A15 Cr3Ge by PBE → density of electronic states g(E) within roughly 0.4 eV on either side of the Fermi level 0.759 states/eV per atom
alpha-molybdenum disilicide(001) surface, 15.6 Å slab by PBE (remark: doubtful: it includes the strain energy of another functional's geometry) → surface energy σ 2.3 J m⁻²
CdHgSe2 [P3m1], (11-20) surface, 4.4 Å film by PET-OMat-S (machine-learned potential) → surface energy σ 0.1 J m⁻²
Ru [Fm-3m], (110) surface, 13.2 Å film by LDA → density of electronic states g(E) within roughly 0.2 eV on either side of the Fermi level 1.137 states/eV per atom
vanadium tantalum oxide (VTaO4) [I-4m2] by PBE → cell volume per atom 12 Å³/atom
WMo3Te8 [Pmm2] by PW91 (remark: doubtful) → hole conductivity effective mass (directional harmonic mean) 1.517 m0
intermetallic Ru2CoNi3Al6(010) surface [Cmmm], 6.2 Å slab by r2SCAN+rVV10 → calculated band-gap energy 0.0 eV
rock-salt zirconium carbide(001) surface [Fm-3m], 9.3 Å slab by r²SCAN → calculated band-gap energy 0.0 eV
cobalt nickel boride (CoNiB2) [Amm2], (010) face, 8.6 Å slab by PBEsol → mean distance to the closest neighbouring atom 1.914 Å, slab thickness between the outermost nuclei 7.097 Å, minimum interatomic distance 1.746 Å
SnPbS2, (110) film, about 12 Å thick ({100} on the underlying cubic axes), with Cd for the outermost Pb by rev-vdW-DF2 → work function 4.6 eV
stishovite (silica), (100) face, 4.2 Å slab by RPBE (remark: doubtful: it includes the strain energy of another functional's geometry) → surface energy σ 0.7 J m⁻²; vs experimental value: SiO2 (phase not stated): mean surface energy = 0.3 J/m²
indium gallium aluminum antimonide (InGaAlSb3) [P3m1] by PBEsol (remark: doubtful) → Voigt–Reuss–Hill shear modulus 23.02 GPa, Hill-averaged Young's modulus 59.66 GPa, C11 80.38 GPa, C12 38.24 GPa, C13 26.63 GPa, C33 94.79 GPa